DFT results

[LAK] TiTaNbN3 in P3m1: calculated bandgap energy = 0.00 eV
[hybrid DFT (HSE06)] tetragonal TaPd₂Cu intermetallic in #123: calculated bandgap energy = 0.00 eV
[hybrid DFT (HSE06)] YbSrTi2O6 in I-42m, at 4 GPa (remark: 4f levels left out): calculated bandgap energy = 3.88 eV
[hybrid DFT (HSE06)] Ga6PAs5 in C2, +1% uniaxial strain along [100]: calculated bandgap energy = 1.43 eV
[DFT-PBEsol] orthorhombic Pd₄Pt₃ intermetallic in #44: calculated bandgap energy = 0.00 eV
[N12-SX] trigonal zinc lead tin sulfide (Zn₂Pb₃SnS₆) in #156 (remark: doubtful: so small a gap may close between the k-points): calculated bandgap energy = 0.04 eV
[HISS] triclinic calcium chromium nitride (Ca₂CrN₃) in #2: calculated bandgap energy = 2.61 eV
[r2SCAN+SOC] monoclinic Al₂Ga₂NAs₃ in #8: calculated bandgap energy = 0.00 eV